Simulation summary

Within r2SCAN meta-GGA, monoclinic AlGa2In3N6 (Cm) is found to have a heat of formation of -0.47 eV/atom.
Within PET-OMAD-S (machine-learned potential), As2SeTe2 (C2/m) (remark: doubtful: it includes the strain energy of another functional's geometry) is found to have a heat of formation of 0.01 eV/atom.
monoclinic Al2GaN4Sc (Pm) (biaxially strained by +1.6% in the (001) plane) was studied in HSE06 hybrid DFT, where its calculated minimum direct band gap equals 4.394 eV.
Fe2Co4PbSi (R-3m) (+0.5% biaxial strain in the (0001) plane) was studied in DFT (PBE), where its net spin moment equals 1.19 μB/atom.
Within DFT-LDA, hexagonal SnTe4W (P-6m2) is found to have a density of states within about 0.2 eV of the Fermi energy of 0.370 states/eV per atom.
hexagonal SZn (P63mc) (+0.75% uniaxial deformation along [0001]) was studied in Stillinger-Weber (force field), where its strain energy per atom equals 0.216 meV per atom and its uniaxial tensile stress (negative in compression) equals 0.469 GPa.
Within r2SCAN meta-GGA, orthorhombic Mo3Te8W (Imm2) (under an applied pressure of 1.5 GPa) is found to have a calculated minimum direct band gap of 1.054 eV.
Within DFT-LDA, trigonal Al4SSe3 (P3m1) is found to have an electron effective mass m* of 0.68 m₀.
orthorhombic BaCu2Se4Sn (Ama2) (-3% equibiaxial strain in (001), other strain components zero) was studied in DFT (PBE), where its electron effective mass m* equals 0.13 m₀.
Within HSE06@PBE, trigonal Ge2SeSnTe2 (P3m1) (+3.6% shear deformation between [0001] and [1-100]) is found to have a calculated energy gap of 0.38 eV.
monoclinic EuMg4Sb4Sr (P2/m) was studied in PET-OMat-S (machine-learned potential), where its heat of formation equals -0.74 eV/atom.
Within DFT (PBEsol), MgAl2O4 (R3m) is found to have a bulk elastic modulus of 192 GPa. When MgAl2O4 (cubic, Fd-3m) is measured, the bulk modulus is 195 GPa (polycrystal, 293 K).